DFT results

1. hydroxylated wurtzite ZnO(0001), with 5.6 bridging OH per nm², surface O atom (bonded to H and 2 Zn; accepting an H bond from O; 0.1 Å above the adsorbate-free surface's top heavy atom; one of 2 alike) beside intact adsorbed HfCp(NMe2)3, coverage 0.92 per nm²: HSE06 ΔSCF on r2SCAN+rVV10 geometries (remark: its lab check passed, but had no case like this; the slab has an unscreened polarization field; partly dissociated, with a bond stretched by over 18%; the slab's own field lowers the top's lines by roughly 0.2 eV against the substrate's; a bond of the surface opens; less sure, as electrons probably drifted into a level that the hole pulls down) O 1s BE (vs. E_vac of the adsorbate-free surface, one-point calibration to experiment) 534.31 eV, ΔBE(O 1s) vs. the substrate peak 1.19 eV